Calculated properties

Compound, Symmetry, System, Theory, Result
CuNb5, No. 65, on the lattice of V5Cu, HSE06, DOS near EF (about ±0.2 eV) 0.589 states/eV per atom
Pd3AgCu2, P4/mmm, -, PBEsol, DOS near EF (about ±0.2 eV) 0.944 states/eV per atom; G_VRH 41.28 GPa; Hill-averaged Young's modulus 114.7 GPa; elastic constant C11 196.0 GPa; elastic constant C12 150.2 GPa; elastic constant C13 168.9 GPa
dicalcium cuprate, No. 71, +1.5% uniaxial strain along [001], r²SCAN, "DOS near EF (about ±0.2 eV) 0.120 states/eV per atom; energy difference ΔE with respect to the unstrained lattice 1.763 meV/atom; σ (uniaxial, tension positive) 3.035 GPa"
Mg2Sc, No. 63, -, optB86b-vdW, DOS near EF (about ±0.2 eV) 0.795 states/eV per atom
Lu2STe, No. 160, -, HSE06, DOS near EF (about ±0.2 eV) 0.135 states/eV per atom; G_VRH 52.67 GPa; Hill-averaged Young's modulus 130.9 GPa; elastic constant C11 140.9 GPa; elastic constant C12 44.45 GPa; elastic constant C13 61.57 GPa
AuGeY, No. 186, -, r²SCAN, DOS near EF (about ±0.2 eV) 0.343 states/eV per atom
BTe, No. 42, on the lattice of BSe, r2SCAN+D3(BJ), DOS near EF (about ±0.2 eV) 0.087 states/eV per atom
IrScSn, No. 216, -, PBEsol, DOS near EF (about ±0.2 eV) 1.147 states/eV per atom; avg. Fermi velocity vF 3.209 10⁵ m/s; G_VRH 38.31 GPa; Hill-averaged Young's modulus 104.5 GPa; elastic constant C11 191.5 GPa; elastic constant C12 96.77 GPa